DFT results

CoGa2LaZn (I-4m2, #119)
functional: DFT-PBEsol
remark: without LO-TO splitting
maximum zone-center phonon frequency (no LO-TO splitting): 235 cm^-1

Ga2Al2N3Sb (Cmm2)
functional: mBEEF
atomic volume: 14.5 Å3/atom

In3Al2Sb5 (Cm)
functional: DFT-r2SCAN
formation energy: -0.25 eV per atom

Mg5O6Zn (P-3m1, #164)
functional: WC
theoretical bandgap energy: 3.51 eV

SSc3Zn (Pm-3m, #221)
functional: DFT-PBEsol
N(E) within ~0.2 eV of EF: 0.558 states/eV per atom
GH: 50.61 GPa
VRH Young's modulus: 125.4 GPa
C11: 208.7 GPa
C12: 15.62 GPa
C44: 31.84 GPa

FH2Li3 (Immm, #71)
functional: DFT-PBEsol
formation energy: -1.27 eV per atom

RuV3 (Pm-3n, #223)
functional: LAK
atomic volume: 13.9 Å3/atom

Cd5Se4Te2Zn (P3m1, #156)
functional: SCAN0
theoretical Eg (direct): 1.659 eV

Be3MgSe4 (P-43m, #215)
functional: GW (G0W0 from r2SCAN)
theoretical bandgap energy: 4.15 eV

TlAsF6 (R-3), -3% biaxial strain in the (11-20) plane
functional: PET-OMat-S (machine-learned potential)
atomic volume: 16.3 Å3/atom

SeV2 (P4/nmm, #129)
functional: vdW-DF3-opt1
N(E) within ~0.2 eV of EF: 0.847 states/eV per atom

ordered AsSeI0.25Br0.75 (Cm, #8)
functional: DFT (LDA)
hole conductivity effective mass (directional harmonic mean): 1.158 m_0